Calculated properties

We ran DFT (PBEsol) on a sheet of VMoS4 (on the lattice of WMoS4) and found that its magnetic moment per atom is 0.09 μ_B/atom.

We ran AM05 on NaNiO2 in P21/c (+3% biaxial strain in the (001) plane, other dimensions held) and found that its magnetic moment per atom is 0.25 μ_B/atom.